Computed values

- Ba2GeO2Te2 (space group P21/m), neutral Ge interstitial, 28-atom cell, from the pure elements: PET-MAD-S 1.6+D3(BJ) (machine-learned potential) formation energy 2.8 eV
- ordered PbS0.75Se0.25 (space group Pmmm), neutral S-on-Se antisite (S_Se), relative to the pure elements, supercell of 32 atoms: HSE06 (remark: doubtful: it includes the strain energy of another functional's geometry) formation energy 0.0 eV
- La8AsSe4S3 (space group R-3m), neutral vacancy on the S sublattice (V_S), relative to the pure elements, supercell of 32 atoms: PBEsol formation energy 5.1 eV
- Ba2PtSi (space group R3m), neutral Pt-on-Si antisite (Pt_Si), relative to the pure elements, supercell of 28 atoms: PBEsol formation energy 0.2 eV
- Fe6ZnInN2 (space group Fm-3m), neutral vacancy on the In sublattice (V_In), relative to the pure elements, supercell of 40 atoms: PBEsol formation energy 1.8 eV
- Mg2PtGaO6 (space group R3), neutral vacancy on the O sublattice (V_O) (site 1 of 2), relative to the pure elements, supercell of 40 atoms: HSE06 (remark: doubtful: it includes the strain energy of another functional's geometry) formation energy 0.9 eV
- Ti4MoAl3 (space group P4/mmm), neutral Ti vacancy, 32-atom cell, from the pure elements: PET-MAD-S 1.6 (machine-learned potential) (remark: doubtful: it relaxed to a cell whose proportions differ from the given one's by over 8%) formation energy 2.2 eV
- ordered W0.5Mo0.5Rh (space group I4/mmm), neutral vacancy on the Rh sublattice (V_Rh), relative to the pure elements, supercell of 32 atoms: HSE06 (remark: doubtful: it includes the strain energy of another functional's geometry) formation energy 4.3 eV
- Ba2AuInO4 (space group P4/mmm), neutral vacancy on the Au sublattice (V_Au), relative to the pure elements, supercell of 32 atoms: r²SCAN+rVV10 formation energy 2.2 eV
- NaYP2S6 (space group P-1), neutral S vacancy (site 3 of 6), 40-atom cell, from the pure elements: r²SCAN+D3(BJ)-ATM (remark: doubtful: it includes the strain energy of another functional's geometry) formation energy 1.7 eV
- LaSnBi2 (space group P4/mmm), neutral He interstitial, 32-atom cell, from the pure elements: AM05 (remark: doubtful: it includes the strain energy of another functional's geometry) formation energy 1.4 eV
- W2Mo2SSe7 (space group P3m1), neutral Mo vacancy (next to 6 Se), 36-atom cell, from the pure elements: r2SCAN (remark: doubtful: it includes the strain energy of another functional's geometry) formation energy 5.6 eV
- BaAl2Ti2O8 (space group P-3), neutral vacancy on the O sublattice (V_O) (3-fold site), relative to the pure elements, supercell of 26 atoms: HSE06 (remark: doubtful: it includes the strain energy of another functional's geometry) formation energy 6.2 eV
- NbNi4Al5 (space group P4/mmm), neutral vacancy on the Al sublattice (V_Al) (site 3 of 3), relative to the pure elements, supercell of 40 atoms: PBEsol formation energy 2.8 eV
- Ca4Au5Si3 (space group Cm), neutral vacancy on the Ca sublattice (V_Ca) (next to 6 Au, 4 Ca and 6 Si), relative to the pure elements, supercell of 36 atoms: HSE06 (remark: doubtful: it includes the strain energy of another functional's geometry) formation energy 2.8 eV
- Ca8As5S (space group I-4), neutral vacancy on the Ca sublattice (V_Ca) (site 1 of 2), relative to the pure elements, supercell of 28 atoms: SOGGA (remark: doubtful: it includes the strain energy of another functional's geometry) formation energy 2.9 eV